Computed values

Calculations on Dy2RuSi2 in C2/m with DFT (r2SCAN) yield a volume of 20 Å³/atom.